Simulation summary

At the r²SCAN level, diffusion of the interstitial O along the (103)[010] symmetric tilt grain boundary in C11b MoSi2 (remark: not checked against measurements) shows a segregation energy relative to the same defect in bulk MoSi2 (negative = favourable) of -1.27 eV.